First-principles data

Calculations on Hf2ZrTiO8 [Pmm2] with DFT-PBE yield an energy of formation of -3.31 eV per atom.